Within PBEsol, BiPdCe (P63/mmc) (cell parameters taken from CePdSb) is found to have a mean distance to the nearest neighbour of 2.843 Å and a mean distance from the Bi site to its 3 nearest neighbours of 2.630 Å.